Computed values

polar orthorhombic (Pca21) Hf0.5Zr0.5O2 with Y on 12.5% of the cation sites and compensating vacancies on 3.12% of the O sites, (111) film at +2% biaxial strain, one quasi-random Hf14Zr14Y4O62 cell, lowest unconstrained path found for polarization reversal in 32 formula units
functional: r²SCAN+rVV10
remark: the polar phase is strongly distorted
transition-state volume per cation: 34.82 Å^3
theoretical band-gap energy (at the transition state): 3.87 eV

tetragonal (P42/nmc) Hf0.75Zr0.25O2 with Sc on 12.5% of the cation sites and compensating vacancies on 3.12% of the O sites, stress-free, one quasi-random Hf21Zr7Sc4O62 cell
functional: r²SCAN+rVV10
V per cation: 32.76 Å^3